Computed values

With r2SCAN, we obtain for monoclinic Ag2CO3 (at a pressure of 10 GPa) a theoretical smallest direct gap of 1.669 eV.